formula, symmetry, system, theory, result
PdCuZnAl, "F-43m, No. 216", "(110) slab, 8.4 Å slab", r2SCAN, surface energy γ 1.35 J m-2
Sc4SnGeO4, Cmmm, -, WC, DOS within ~0.4 eV of E_F 0.204 states/eV per atom
ordered Ga₀.₂Al₀.₈Sb, "I-4m2, No. 119", "(100) slab, 4.4 Å slab", PBEsol, ionization potential (IP) 5.11 eV
Cd₂MnHgTe₄, "Pmm2, No. 25", -, r2SCAN+rVV10, max. atomic spin moment m_s 4.473 μ_B